Hf5TaN6 [C2/m] / DFT (r2SCAN) / formation energy: -1.74 eV per atom